the reaction SiH3CH3* → CH3* + SiH3* on Si/Ti-terminated C54-TiSi2(131) (axes a < b < c) | rev-vdW-DF2 (remark: not checked against measurements) | energy of reaction with all species adsorbed separately: -0.38 eV
Si28B6P4O75 model of BPSG with three B and two P for every 14 Si, reaction B-O + H2S → B-SH + H-O of one molecule with one B-O bond, at a single typical bond 1.36 Å long, where the attacked boron has 3 B–O bonds and the leaving oxygen has 1 O–B and 1 O–Si bonds 137° apart | rev-vdW-DF2 on r2SCAN+rVV10 geometries (remark: the same calculation in r2SCAN+rVV10 missed its lab check on reaction energies; the glass is a bond-switching model; the attacked bond doesn't fully break) | energy change on reaction, starting from the free gas and the gas-free glass (negative when favoured): 1.05 eV
ScF3(100) (5-fold-coordinated site), ligand transfer F* + In(CH3)3 → CH3* + InF(CH3)2, which hands CH3 to a top Sc atom (originally bonded to 5 F), periodic surface cell, 1.62 nm² in area | rev-vdW-DF2//r2SCAN+rVV10 (remark: not checked against measurements; the product has a lower form) | reaction energy from the separated reactants to the separated products: 1.87 eV
the reaction Al(CH3)3I* → Al(CH3)2I* + CH3* on Al/Cu-terminated η2-CuAl(001) (axes b < c < a) | optB88-vdW//rev-vdW-DF2 (remark: this method puts whole depositions too far uphill) | energy of reaction with all species adsorbed separately: -0.75 eV
hydrogen-passivated Si(100)-2×1 surface with one hydrogen atom on each dimer atom, etch step (*Si)2(*SiH)SiH + H2O2(g) → (*Si)(*SiH)SiH(OH) + *Si(OH) (H2O2 breaking the Si-Si back bond; biaxially strained by +2%), simulation box with 1.23 nm² in-plane area | HSE06-D3(BJ)//r2SCAN+rVV10 (remark: not checked against measurements) | reaction energy ΔEr (product relative to isolated reactants): -4.17 eV
adsorbate-free GaP(110), etch step *GaCl2 + Cl2(g) → *GaCl2-Cl + Cl (on 1 P), where Cl is shared with Ga (Cl2 splitting its Cl-Cl bond; once the site has reacted with 2 Cl2), simulation box with 1.25 nm² in-plane area | RPBE//r2SCAN+rVV10 (remark: not checked against measurements) | reaction energy ΔEr (product relative to isolated reactants): -2.24 eV
reaction SiH3CH3* → CH3* + SiH3* on Si-terminated PtSi(011) (axes b < a < c) precovered with 3.8 CH3 per nm², slab area 1.58 × 10⁻¹⁴ cm² per cell | RPBE//rev-vdW-DF2 (remark: not checked against measurements) | energy of reaction with all species adsorbed separately: -1.12 eV
fluorinated rutile SnO2(110) slab with 9.3 surface F per nm², ligand transfer F* + Hhfac → hfac* + HF, which hands hfac to a top Sn atom (originally bonded to 5 O and 1 F), periodic surface cell, 1.29 nm² in area | rev-vdW-DF2//r2SCAN+rVV10 (remark: not checked against measurements; its electronic state is in doubt; sensitive to the slab's thickness) | reaction energy from the separated reactants to the separated products: 0.58 eV | energy of the desorbed gaseous product relative to its adsorbed state: 0.31 eV